compound  case  method  Sc-N distance (bond to the leaving group) [Å]  magnitude of the imaginary frequency [cm-1]
TS2 for cleavage of the Sc–N bond of the ScN model cluster ScCl2(H2O)-NHSc(OH)2(H2O) by HCl in water  3 further explicit waters, etchant at 1 mol/L, its parts already together, a path on which the metal first binds the new group; at this point: Sc-N breaks and H transfer  B3LYP-D4/C-PCM  2.547  1167